DFT results

isolated Zn adatom on H-terminated Si(100)-(2×1) (one H per dimer atom); r²SCAN+rVV10 (remark: this method missed its lab check on barriers); activation energy for adatom hopping along the easiest direction: 0.191 eV; Ea for hopping along the second-fastest diffusion direction: 0.197 eV
monoclinic ZrO2 in P21/c, complex formed by Ge on the Zr site and C on the O site, charge -1, spin 1/2, on the O site with 4 Zr at a mean 2.21 Å, about C1 symmetry, nucleus: Zr with 6 O at 2.05 to 2.30 Å and 1 C at 2.37 Å, 2.37 Å from the atom with the most spin; DD-PBE0 on HSE06 geometries (remark: this charge is never the stable one; the isotropic part lacks core polarization); axial hyperfine parameter b of ⁹¹Zr (defined by A∥ = a + 2b): -12.5 MHz
gas-phase formation of B(CH3)(OCH3)2 and CH4 from B(CH3)2(OCH3) and CH3OH by protonolysis; PBE0-D3(BJ)//ωB97X-D3(BJ); ΔH_rxn at 298 K: -131.3 kJ/mol
a-InGaZnO (In:Ga:Zn = 1:3:6), O atom (bonded to 1 In and 2 Ga; 3.49 Å from the defect) at an O vacancy with one H 2.4 Å away (charge -1; as H on metal; the missing O was bonded to 2 In, 1 Ga and 1 Zn; the metals nearest to the vacant site are In at 1.7 Å, Ga at 1.9 Å, Zn at 2.3 Å, In at 2.6 Å and Zn at 3.4 Å); HSE06 on r²SCAN geometries (remark: such values missed their lab check; a learned potential made the glass; it may ionize in a larger cell; metals trap two of the electrons, and in HSE06 such forms are almost never as stable as charge +1); oxygen-17 quadrupolar coupling C_Q: 4.61 MHz
P42/nmc tetragonal ZrO2, Al on 12.5% of cation sites, compensating O vacancies on 3.12% of O sites, clamped to the polar phase's (001) plane at +2% biaxial strain, in its own lowest orientation, one quasi-random Zr28Al4O62 cell; r2SCAN (remark: not checked against measurements; the tetragonal cell is distorted, and is tetragonal only on average); shortest pseudocubic lattice parameter: 5.049 Å; middle pseudocubic lattice parameter: 5.138 Å; pseudocubic long-axis length: 5.372 Å
SiC in P63mc, recoiling C atom, 4H polytype, on one of the polytype's inequivalent sites, bonded to 4 Si, 192-atom cell at 0 K, kicked about 3° off [000-1], 3° from pointing at a bonded neighbour, on a line that passes 0.1 Å from the Si atom 1.9 Å ahead; r²SCAN molecular dynamics; peak kinetic energy of any non-PKA atom (97.2 eV recoil): 67.3 eV; peak kinetic energy of any non-PKA atom (106 eV recoil): 74.0 eV
GaN(0001) with 75 % Cl coverage relative to top-layer Ga, etch step *GaCl + HF(g) → *GaCl-F + H (on 1 N) (HF splitting its H-F bond), at a site where one Ga atom starts bonded to N at 1.94, N at 1.95, N at 1.97, Cl at 2.17 Å, 1.05 nm² cell; r²SCAN+rVV10 (remark: the polar slab has an unscreened field; the saddle covers only a later part of the step); Bader charge of the reacting N atom in the activated complex: -1.69 e; Bader charge of the reacting Ga atom in the activated complex: 1.77 e; Bader charge of the reacting F atom in the activated complex: -0.71 e; Bader charge of the reacting H atom in the activated complex: 0.59 e
SiO2(101) (α-cristobalite, 4.9 single silanols/nm²), band of the symmetric Mo-Cl stretch of Cl bonded to Mo (one mode per cell) at the reacting site before the step O-MoCl4* + AlMe3 → O-MoMeCl3* + AlMe2Cl (earlier: MoCl5 binds at O-H and loses Cl as HCl), 1.6 nm² cell; PBEsol; mean bond length ⟨r⟩ of the stretching bonds: 2.244 Å
rutile SnO2 in P42/mnm, complex formed by In on the Sn site and In on the Sn site, charge 0, spin 1, about Cs symmetry, nucleus: O with 1 Sn at 2.13 Å and 2 In at 2.23 to 2.25 Å, with the most spin; r²SCAN on HSE06 geometries (remark: in a test radical the isotropic part was over 25% off the all-electron value); ¹⁷O hyperfine coupling (Axx + Ayy + Azz)/3: -47.0 MHz; anisotropic part b of the ¹⁷O hyperfine interaction (A∥ = a_iso + 2b): -59.3 MHz
zinc-blende GaP in F-43m, complex formed by a P vacancy and N on the P site, charge 0, spin 1/2, about C1 symmetry, nucleus: N with 4 Ga at 2.03 to 2.06 Å, part of the defect, 2.06 Å from the atom with the most spin; DD-PBE0 on HSE06 geometries (remark: this charge is never the stable one); ¹⁴N Fermi contact hyperfine constant: 37.5 MHz; axial part b of the ¹⁴N hyperfine interaction (A∥ = a_iso + 2b): 3.04 MHz; ¹⁴N quadrupole coupling constant e²qQ/h: -0.41 MHz; integrated spin magnetization in the atom's Voronoi volume: 0.076 electrons
a-In-Ga-O (cation ratio In:Ga = 1:5), Ga atom (bonded to 4 O; 3.90 Å from the defect) at interstitial H (charge -1; as a hydroxyl; nearest metals Ga at 2.6 Å, Ga at 2.6 Å, Ga at 2.8 Å, Ga at 2.8 Å and In at 3.0 Å); r2SCAN (remark: such values missed their lab check; a learned potential made the glass; the structure isn't a minimum in HSE06; metals trap two of the electrons, and in HSE06 such forms are almost never as stable as charge +1; includes a lasting rearrangement of the glass; the sign means little, as η is near 1); ⁷¹Ga QCC (C_Q): 18.5 MHz; electric-field-gradient (EFG) asymmetry η: 0.96
reaction TaCl5* → TaCl4* + Cl* on Si-terminated TaSi2(10-12) precovered with 7.9 Cl per nm², 1.53 nm² cell; r²SCAN+rVV10//rev-vdW-DF2 (remark: the same calculation in rev-vdW-DF2 missed its lab check on clean surfaces' barriers; the layer has a lower arrangement that the search missed; the saddle has no imaginary mode on a rigid slab; the surface itself rearranges; counts from the reactant's rearranged layer; the top may be too high, as its layer is in a higher form than the reactant's; may include a further rebuilding of the surface); energy of the activated complex relative to the reactant in the gas phase: 1.49 eV